{"formula": "SiGe3", "sg": "P-4m2", "case": "-3% (001) biaxial strain", "xc": "DFT-PBE", "calculated smallest direct gap [eV]": 0.840}